r2SCAN run on Ta (space group P63/mmc), Zr substituting for Ta (16-fold site), 1 in 36 finished: DOS near E_F (about ±0.4 eV) = 0.800 states/eV per atom
PBEsol run on LaRhPtAl2 (space group P4/nmm), neutral Pt vacancy, 30-atom cell finished: DOS near E_F (about ±0.4 eV) = 0.599 states/eV per atom
HSE06 run on Ga3InSb4 (space group R3m) finished: calculated largest gap near E_F = 0.367 eV, calculated HOMO-LUMO gap = 0.367 eV [observed: Ga0.75In0.25Sb (alloy, F-43m): band gap 0.5 eV (polycrystal, 300 K, electrical and optical)]
LDA run on LaZn2GaGe (space group Imm2), (010) surface, 6.4 Å film (remark: doubtful: it includes the strain energy of another functional's geometry) finished: E_surf = 1.1 J m⁻²
HSE06 run on Pb3CdSn2Se6 (space group P1), neutral Se vacancy (next to 2 Cd, 2 Pb and 2 Sn), 24-atom cell, from the pure elements finished: defect formation energy = 2.1 eV
rVV10 run on HfPt2Se3Te3 (space group Cm) finished: volume per atom = 26 Å^3/atom
rMS-RPBEl run on (001) Fe4Mn surface (space group Fmmm), 9.9 Å thick film finished: WF = 4.6 eV
r2SCAN+rVV10 run on Cd5HgTe6 (space group R3), neutral Te vacancy (site 3 of 4), 24-atom cell, from the pure elements (remark: doubtful: it includes the strain energy of another functional's geometry) finished: defect formation energy = 2.4 eV